Calculated properties

BEEF-vdW predicts that Ti3Pt4 (I4/mmm) (+1.6% uniaxial strain along [100]) has a volume of 16 Å³/atom.
SCAN+rVV10 gives MoNiCu (P-6m2, No. 187) a density of states within about 0.2 eV of the Fermi level of 0.354 states/eV per atom and a mean Fermi velocity of 4.860 10⁵ m/s.
PBEsol gives CaZrF6 (C2/m, No. 12) a mean distance from the Zr site to its 6 nearest neighbours of 2.010 Å.
r²SCAN+D3(BJ) gives RbSc2Cl7 (Cmmm, No. 65) a lowest optical phonon at the zone centre (negative if imaginary) of 46.70 cm⁻¹, a mean electronic relative permittivity of 3.476 and a long-wavelength refractive index (mean over directions) of 1.864.
r²SCAN+rVV10 gives TiNbCu6 (P4/mmm, No. 123) a formation energy of 0.0 eV/atom.
r²SCAN+SOC predicts that CsAg5Bi2 (P3m1, No. 156) (remark: doubtful: it includes the strain energy of another functional's geometry) has a formation energy of 0.0 eV/atom.
r²SCAN-L gives MoS3 (Imma, No. 74) (-1% isotropic strain within the (001) plane) a density of states within about 0.2 eV of the Fermi level of 0.723 states/eV per atom.
r²SCAN predicts that La4O4TeS (Cmmm) (+0.8% biaxial strain in the (100) plane) has a lattice constant a of 5.711 Å, a lattice constant b of 13.01 Å, a lattice constant c of 5.783 Å, a density of 6.023 g/cm³, a mean distance to the nearest neighbour of 2.601 Å and a shortest distance from La to its first shell of neighbours of 2.376 Å.
r²SCAN+D3(BJ) gives LaFClI (R3m, No. 160) (-0.75% isotropic strain within the (0001) plane) a computed smallest direct gap of 3.293 eV.
PBEsol predicts that ordered Sn0.5Ge0.2Si0.3 (Imm2, No. 44) (-0.8% isotropic strain within the (100) plane) has a lowest optical phonon at the zone centre (negative if imaginary) of 27.27 cm⁻¹.
GFN1-xTB (tight binding) gives ordered Ge0.375Si0.625 (R3m, No. 160) (remark: without LO-TO splitting) a highest zone-center phonon of 441 cm-1.
HSE06+BSE predicts that Ba2InO3Cl (P4/nmm, No. 129) has a refractive index at 589 nm with excitons of 2.068.
LDA predicts that Cs2TiBr5I (I4mm, No. 107) (+1% isotropic strain within the (110) plane) has an energy relative to the unstrained cell of 0.463 meV/atom and a mean in-plane stress, positive in tension of 0.224 GPa.
MS-B86bl predicts that Rb2CuBr3Cl (Amm2) (remark: not the ground state) has a computed band gap of 0.7 eV.
HSE06+D3 gives Cl (Cmce, No. 64) (at 2 gigapascals) a computed smallest direct gap of 4.271 eV.
HSE06 gives ordered InP0.75Sb0.25 (Pmm2, No. 25) a computed band gap of 0.6 eV.